tetragonal ordered RhIn₀.₅Al₀.₅ (P4/mmm) by r2SCAN -> mean Bader effective charge Q_B of Rh -1.35 e, mean Bader effective charge Q_B of In 0.64 e, mean Bader effective charge Q_B of Al 2.05 e